Simulation summary

At the DFT-LDA level, Nb2W2Se5Te3 (P3m1, No. 156) (remark: doubtful: it includes the strain energy of another functional's geometry) shows a formation energy per atom of -0.52 eV atom⁻¹.

At the r2SCAN meta-GGA level, Ti3Mo2Cu5 (P3m1) shows a formation energy per atom of 0.20 eV atom⁻¹.

According to DFT (PBE), Ti2Ga3 (P4/m, No. 83) has a formation energy per atom of -0.46 eV atom⁻¹.

At the DFT (PBE) level, SnSi5Ge6 (Pmm2) (remark: doubtful: it includes the strain energy of another functional's geometry) shows a formation energy per atom of 0.06 eV atom⁻¹.